According to r²SCAN, GaAlCdSe4 (C2) has a mixing energy relative to CdGa2Se4 and CdAl2Se4 in the I-4 structure of 0.975 meV atom⁻¹.

According to TPSS, GaAl3Cd2Se8 (C2) (remark: doubtful: it includes the strain energy of another functional's geometry) has a mixing energy relative to CdGa2Se4 and CdAl2Se4 in the I-4 structure of 0.213 meV atom⁻¹.